Calculated properties

With DFT-r2SCAN, we obtain for Ag2P3 (space group C2/m) a cell volume per atom of 19.6 Å³/atom. Calculations on Ba1 Cd1 Si1 (space group No. 187) with DFT-r2SCAN yield a cell volume per atom of 30.0 Å³/atom. Calculations on Ba1 Co4 P4 Sc1 (space group No. 123) with DFT-r2SCAN yield a cell volume per atom of 15.2 Å³/atom. Calculations on Br1 Cl2 V1 (space group No. 12) with DFT-r2SCAN yield a cell volume per atom of 26.0 Å³/atom. With DFT-r2SCAN, we obtain for Cl4 Eu2 H1 (space group No. 166) a cell volume per atom of 24.2 Å³/atom. With DFT-HSE06, we obtain for Ruddlesden–Popper SrGd$_{2}$Fe$_{2}$O$_{7}$ (space group No. 136) a cell volume per atom of 12.5 Å³/atom. Calculations on Au1 La1 Mg1 P2 (space group No. 156) with DFT-r2SCAN yield a cell volume per atom of 21.8 Å³/atom. With r2SCAN+rVV10, we obtain for PtAl2I2 (space group P-3m1) a cell volume per atom of 29.4 Å³/atom. With DFT-r2SCAN, we obtain for Ba1 Cu2 Sn2 (space group No. 129) a cell volume per atom of 23.5 Å³/atom. Calculations on Li2ScVSn2 (space group P-3m1) with DFT-r2SCAN yield a cell volume per atom of 18.6 Å³/atom. With r2SCAN+rVV10, we obtain for Al2 Mg1 O6 Te1 (space group No. 148) a cell volume per atom of 11.3 Å³/atom. With DFT-r2SCAN, we obtain for Ag1 Au1 La1 (space group No. 44) a cell volume per atom of 24.2 Å³/atom.